{"compound": "FeCd2Ag", "space_group": "P4/mmm", "method": "r2SCAN", "electronic density of states near the Fermi level (within about 0.2 eV) [states/eV per atom]": 0.483, "average Fermi velocity [10⁵ m/s]": 6.084, "electron spin polarization in an energy window around E_F [%]": -40.72, "Voigt–Reuss–Hill shear modulus [GPa]": 18.34, "aggregate Young's modulus Y (VRH) [GPa]": 51.62, "elastic modulus C11 [GPa]": 164.6}
{"compound": "Ti4Ag3Hg", "space_group": "I4/mmm", "method": "BEEF-vdW", "electronic density of states near the Fermi level (within about 0.2 eV) [states/eV per atom]": 1.334}
{"compound": "hexagonal FeGe", "space_group": "P6/mmm", "system": "ε_[1-100] = -2.4%, uniaxial", "method": "r2SCAN", "electronic density of states near the Fermi level (within about 0.2 eV) [states/eV per atom]": 0.532, "electron spin polarization in an energy window around E_F [%]": 1.70, "maximum local spin moment [μB]": 2.374, "energy relative to the unstrained structure [meV atom⁻¹]": 5.925, "uniaxial stress (+ tensile, − compressive) [GPa]": -5.422, "experiment": "unstrained FeGe (hexagonal, P6/mmm): ordered moment = 1.67 μB (for Fe, 4.2 K)"}
{"compound": "WC-type RuB", "method": "LDA", "electronic density of states near the Fermi level (within about 0.2 eV) [states/eV per atom]": 0.283, "average Fermi velocity [10⁵ m/s]": 6.482}
{"compound": "V2Sn", "space_group": "I4/mmm", "system": "under 6 GPa pressure", "method": "HSE06", "electronic density of states near the Fermi level (within about 0.2 eV) [states/eV per atom]": 0.451, "average Fermi velocity [10⁵ m/s]": 4.465}
{"compound": "SnSi3", "space_group": "Cmcm", "system": "-2.25% biaxial strain in the (100) plane", "method": "HSE06", "electronic density of states near the Fermi level (within about 0.2 eV) [states/eV per atom]": 0.146}
{"compound": "Nb2Mo4IrAl", "space_group": "Pm", "method": "r2SCAN", "electronic density of states near the Fermi level (within about 0.2 eV) [states/eV per atom]": 1.092}
{"compound": "Sc3CoPd2", "space_group": "P4/mmm", "method": "TASK", "electronic density of states near the Fermi level (within about 0.2 eV) [states/eV per atom]": 0.474, "electron spin polarization in an energy window around E_F [%]": 0.37, "maximum local spin moment [μB]": 1.231}
{"compound": "NiAs-type AlAs", "space_group": "P63/mmc", "method": "AM05", "electronic density of states near the Fermi level (within about 0.2 eV) [states/eV per atom]": 0.199, "average Fermi velocity [10⁵ m/s]": 6.821}
{"compound": "Ti3Ge", "space_group": "Cmcm", "method": "AM05", "electronic density of states near the Fermi level (within about 0.2 eV) [states/eV per atom]": 0.925}
{"compound": "Pt6AgSb", "space_group": "Fm-3m", "method": "WC", "electronic density of states near the Fermi level (within about 0.2 eV) [states/eV per atom]": 0.757}
{"compound": "LaNi2As2", "space_group": "I4/mmm", "system": "+0.75% equibiaxial strain in (001)", "method": "HSE06", "electronic density of states near the Fermi level (within about 0.2 eV) [states/eV per atom]": 0.306, "energy relative to the unstrained structure [meV atom⁻¹]": 1.064, "average of the two in-plane principal stresses (tension taken as positive) [GPa]": 1.518}